Relaxed structures from a DFT study of Fe on Ga's site next to Li on Ga's site in GaN (P63mc)

They can include metastable forms, forms that only their symmetry keeps from distorting, and reference structures, such as a clean host or a free molecule. Many lattices were held, and may come from another functional. Learned potentials proposed many of the starting structures, and made any amorphous part.

A supercell with the defect (1 Fe, 76 Ga, 1 Li and 78 N atoms, net moment 5 μB), relaxed in HSE06:
156
Lattice="11.1438 -2.7574 5.1846 -1.592 -8.2721 10.3692 6.3679 -5.5148 -10.3692" pbc="T T T"
N 7.967 -6.501 -8.451
Ga 6.399 -7.34 -7.786
N 6.369 -7.352 -5.825
N 9.553 -7.353 -5.825
N 12.739 -7.355 -5.821
N 4.776 -4.591 -5.831
Ga 6.37 -9.182 -5.191
Ga 9.551 -9.182 -5.192
Ga 4.785 -6.434 -5.191
Ga 7.961 -6.394 -5.216
Ga 11.136 -6.44 -5.183
N 6.364 -9.192 -3.229
N 9.554 -9.192 -3.234
N 12.735 -9.195 -3.227
N 15.915 -9.196 -3.227
N 4.774 -6.433 -3.233
N 7.956 -6.438 -3.233
N 11.136 -6.434 -3.229
N 3.181 -3.681 -3.236
N 6.357 -3.671 -3.226
Ga 4.783 -10.118 -2.594
Ga 7.961 -10.104 -2.609
Ga 11.142 -10.112 -2.594
Ga 14.327 -10.117 -2.588
Ga 9.541 -7.351 -2.599
Ga 12.716 -7.357 -2.589
Ga 15.872 -7.37 -2.588
Ga 6.37 -7.348 -2.6
Ga 4.776 -4.594 -2.594
Ga 7.957 -4.595 -2.612
N 6.368 -12.875 -0.658
N 7.961 -10.104 -0.65
N 3.192 -1.842 -0.653
N 4.786 -10.119 -0.614
N 11.143 -10.114 -0.636
N 14.328 -10.112 -0.633
N 3.185 -7.354 -0.637
N 6.367 -7.353 -0.639
N 9.551 -7.355 -0.639
N 12.734 -7.356 -0.637
N 4.776 -4.598 -0.639
N 7.961 -4.595 -0.644
N 11.142 -4.598 -0.638
Ga 7.961 -11.952 -0.069
Fe 4.798 -11.962 0.017
Ga 11.146 -11.952 -0.002
Ga 14.331 -11.949 0.004
Ga 3.178 -9.187 0.009
Ga 6.381 -9.182 0.003
Ga 9.555 -9.19 -0.005
Ga 12.737 -9.193 0.002
Ga 4.777 -6.432 0
Ga 7.962 -6.429 -0.006
Ga 11.143 -6.436 -0.003
Ga 14.328 -6.435 -0.002
Ga 3.186 -3.676 0.005
Ga 6.369 -3.68 -0.004
Ga 9.55 -3.677 -0.004
Ga 1.593 -0.947 0.029
N 4.625 -11.855 1.852
N 8.153 -11.839 1.873
N 9.559 -14.718 1.953
N 11.153 -11.952 1.956
N 14.334 -11.953 1.965
N 3.165 -9.166 1.956
N 6.364 -9.184 1.956
N 9.555 -9.189 1.953
N 12.734 -9.196 1.956
N 1.585 -6.427 1.954
N 4.777 -6.435 1.955
N 7.962 -6.434 1.952
N 11.145 -6.437 1.951
N 3.195 -3.691 1.955
N 6.373 -3.682 1.953
N 9.554 -3.676 1.956
Li 6.294 -12.98 2.615
Ga 9.594 -12.912 2.62
Ga 12.746 -12.874 2.6
Ga 4.757 -10.06 2.601
Ga 7.95 -10.058 2.627
Ga 11.145 -10.112 2.597
Ga 14.331 -10.109 2.592
Ga 12.736 -7.354 2.593
Ga 3.175 -7.332 2.595
Ga 6.367 -7.339 2.596
Ga 9.555 -7.344 2.596
Ga 1.589 -4.583 2.587
Ga 4.777 -4.595 2.593
Ga 7.962 -4.596 2.593
Ga 11.145 -4.599 2.59
Ga 6.369 -1.851 2.594
Ga 3.155 -1.83 2.582
N 1.59 -10.111 4.545
N 4.771 -10.105 4.539
N 11.143 -10.111 4.549
N 6.367 -7.352 4.548
N 9.552 -7.354 4.547
N 12.737 -7.353 4.545
N 3.183 -7.349 4.548
N 1.591 -4.592 4.546
N 4.778 -4.595 4.548
N 7.96 -4.598 4.548
N 11.14 -4.601 4.533
N 14.341 -15.63 4.572
N 9.555 -12.87 4.554
N 12.738 -12.869 4.553
N 6.365 -12.847 4.573
N 7.96 -10.102 4.557
Ga 12.73 -14.705 5.194
Ga 4.803 -11.959 5.173
Ga 7.93 -11.962 5.173
Ga 11.14 -11.947 5.192
Ga 3.18 -9.19 5.182
Ga 6.363 -9.19 5.191
Ga 9.554 -9.19 5.194
Ga 12.735 -9.187 5.186
Ga 1.592 -6.428 5.179
Ga 4.777 -6.43 5.185
Ga 7.96 -6.437 5.188
Ga 11.145 -6.433 5.191
Ga 6.369 -3.679 5.188
Ga 9.558 -3.697 5.194
N 12.708 -14.703 7.141
N 7.964 -11.944 7.143
N 11.14 -11.946 7.142
N 3.184 -9.193 7.132
N 6.364 -9.192 7.142
N 9.547 -9.192 7.144
N 1.594 -6.433 7.137
N 4.779 -6.435 7.139
N 7.956 -6.437 7.142
N 11.131 -6.443 7.14
Ga 9.544 -12.866 7.775
Ga 12.726 -12.864 7.779
Ga 1.594 -10.115 7.772
Ga 4.773 -10.114 7.779
Ga 7.957 -10.115 7.777
Ga 11.14 -10.107 7.778
Ga 0.004 -7.363 7.753
Ga 3.189 -7.359 7.762
Ga 6.368 -7.356 7.78
Ga 9.551 -7.353 7.78
N 4.779 -10.11 9.735
N 7.96 -10.11 9.734
N 11.144 -10.11 9.733
N 3.191 -7.36 9.718
N 6.37 -7.355 9.738
N 9.552 -7.353 9.736
Ga 11.141 -11.951 10.363
Ga 3.182 -9.199 10.368
Ga 6.37 -9.194 10.374
Ga 9.551 -9.19 10.365
N 11.145 -11.955 12.316
N 6.375 -9.197 12.336
N 9.554 -9.194 12.324
Ga 7.969 -10.115 12.963

A supercell with the defect (1 Fe, 76 Ga, 1 Li and 78 N atoms, net moment 3 μB), relaxed in HSE06:
156
Lattice="11.1438 -2.7574 5.1846 -1.592 -8.2721 10.3692 6.3679 -5.5148 -10.3692" pbc="T T T"
N 7.956 -6.433 -8.406
Ga 6.368 -7.353 -7.771
N 6.366 -7.352 -5.819
N 9.54 -7.362 -5.807
N 12.746 -7.36 -5.812
N 4.774 -4.6 -5.83
Ga 6.37 -9.19 -5.182
Ga 9.55 -9.192 -5.178
Ga 4.774 -6.437 -5.187
Ga 7.961 -6.435 -5.185
Ga 11.143 -6.435 -5.205
N 6.363 -3.687 -3.251
N 6.369 -9.191 -3.228
N 9.551 -9.195 -3.223
N 12.736 -9.194 -3.228
N 15.919 -9.193 -3.23
N 4.774 -6.437 -3.231
N 7.957 -6.43 -3.223
N 11.142 -6.435 -3.236
N 3.184 -3.683 -3.244
Ga 4.775 -10.108 -2.593
Ga 7.961 -10.117 -2.586
Ga 11.144 -10.117 -2.587
Ga 14.325 -10.111 -2.592
Ga 6.367 -7.355 -2.594
Ga 9.553 -7.353 -2.598
Ga 12.732 -7.354 -2.6
Ga 15.92 -7.354 -2.599
Ga 4.773 -4.6 -2.603
Ga 7.958 -4.588 -2.619
N 2.993 -1.95 -0.715
N 6.368 -12.858 -0.639
N 4.774 -10.104 -0.638
N 7.953 -10.102 -0.635
N 11.15 -10.101 -0.635
N 14.326 -10.112 -0.638
N 3.182 -7.354 -0.639
N 12.732 -7.35 -0.642
N 6.365 -7.348 -0.638
N 9.543 -7.337 -0.639
N 4.777 -4.602 -0.642
N 7.949 -4.559 -0.643
N 11.14 -4.594 -0.645
Ga 7.996 -11.967 -0.006
Ga 11.113 -11.966 -0.007
Ga 4.78 -11.939 0.001
Ga 14.325 -11.948 0
Ga 6.37 -9.193 0.001
Ga 9.55 -9.194 -0.007
Ga 12.734 -9.191 -0.002
Ga 4.774 -6.446 0.004
Ga 7.948 -6.438 0.008
Ga 11.144 -6.432 -0.003
Ga 14.327 -6.438 -0.016
Ga 3.189 -3.729 0.037
Fe 6.375 -3.664 0
Ga 1.553 -0.878 0.029
N 9.553 -9.187 1.95
N 6.369 -3.686 1.95
N 9.546 -14.722 2.019
N 14.326 -11.95 1.953
N 4.778 -11.948 1.955
N 7.961 -11.947 1.953
N 11.143 -11.949 1.954
N 3.184 -9.191 1.953
N 6.369 -9.188 1.954
N 12.736 -9.19 1.954
N 1.593 -6.434 1.952
N 4.775 -6.435 1.954
N 7.962 -6.429 1.952
N 11.146 -6.43 1.953
N 3.182 -3.685 1.966
N 9.555 -3.674 1.953
Ga 6.378 -12.863 2.591
Ga 9.55 -12.904 2.573
Ga 12.727 -12.867 2.589
Ga 4.778 -10.109 2.587
Ga 7.965 -10.116 2.583
Ga 11.141 -10.118 2.584
Ga 14.324 -10.113 2.589
Ga 3.183 -7.354 2.591
Ga 6.369 -7.352 2.591
Ga 9.555 -7.354 2.589
Ga 12.736 -7.354 2.586
Ga 1.588 -4.597 2.6
Ga 4.774 -4.598 2.601
Ga 7.966 -4.593 2.596
Ga 11.148 -4.593 2.589
Ga 3.208 -1.827 2.593
Ga 6.34 -1.821 2.587
N 14.332 -15.622 4.55
N 6.37 -12.868 4.547
N 12.735 -12.868 4.546
N 1.594 -10.109 4.547
N 4.779 -10.11 4.544
N 7.964 -10.108 4.54
N 11.144 -10.11 4.542
N 3.188 -7.353 4.544
N 9.554 -7.35 4.543
N 12.731 -7.357 4.544
N 6.371 -7.349 4.541
N 1.591 -4.598 4.549
N 4.776 -4.596 4.549
N 7.962 -4.597 4.546
N 11.138 -4.594 4.544
N 9.552 -12.861 4.552
Ga 12.734 -14.706 5.185
Ga 4.776 -11.954 5.164
Ga 11.139 -11.952 5.179
Ga 14.324 -11.951 5.183
Ga 7.966 -11.947 5.176
Ga 3.189 -9.187 5.177
Ga 6.377 -9.188 5.17
Ga 9.554 -9.191 5.178
Ga 12.732 -9.202 5.184
Ga 1.598 -6.435 5.187
Ga 4.779 -6.434 5.187
Ga 7.961 -6.434 5.185
Ga 11.142 -6.432 5.187
Ga 6.367 -3.675 5.187
Ga 9.544 -3.671 5.188
N 12.736 -14.705 7.141
N 7.959 -11.944 7.138
N 11.145 -11.948 7.139
N 3.195 -9.194 7.143
N 6.378 -9.187 7.123
N 9.556 -9.188 7.133
N 1.592 -6.436 7.131
N 4.781 -6.436 7.13
N 7.962 -6.434 7.138
N 11.145 -6.433 7.139
Ga 1.598 -10.107 7.716
Ga 4.792 -10.12 7.73
Ga 9.551 -12.871 7.765
Ga 12.736 -12.867 7.773
Ga 7.966 -10.105 7.77
Ga 11.145 -10.11 7.771
Ga 6.366 -7.352 7.772
Ga 9.552 -7.352 7.777
Ga 0.006 -7.348 7.777
Ga 3.188 -7.344 7.814
N 4.912 -10.232 9.68
N 7.987 -10.103 9.727
N 11.151 -10.108 9.724
N 6.365 -7.36 9.728
N 3.187 -7.317 9.707
N 9.554 -7.348 9.731
Ga 7.979 -11.928 10.372
Ga 11.143 -11.943 10.354
Ga 6.41 -9.182 10.382
Ga 9.571 -9.182 10.371
Li 3.255 -9.125 10.457
N 11.142 -11.943 12.309
N 6.371 -9.195 12.324
N 9.555 -9.19 12.325
Ga 7.961 -10.106 12.967
